First-principles data

the dissociation of adsorbed CH3CH2I into adsorbed CH2CH2I and H on CH2CHCH2-precovered Ru(0001) (2.9 CH2CHCH2 per nm²) (lateral cell area: 1.02 nm²) was studied in RPBE//rev-vdW-DF2 (remark: an adsorbed state may be short-lived), where its reverse Ea relative to isolated adsorbed products equals 0.32 eV.